Formula & Case & Functional & Remark & Gain of s electrons in the atom's sphere (relative to the same atom without the defect) \\
\hline
InGaZnO₄ with an amorphous structure & In atom (with a share of the trapped electrons; neighbours O at 2.15, 2.29, 2.32 and 2.40 Å; nearest metal Zn at 2.73 Å; 2.06 Å from the defect) at an O vacancy (charge 0; the missing O was bonded to 2 In, 1 Ga and 1 Zn; nearest metals In at 2.1 Å, Zn at 2.2 Å, In at 2.3 Å, Ga at 2.4 Å and Zn at 3.3 Å) & r2SCAN & a learned potential made the glass & 0.23 \\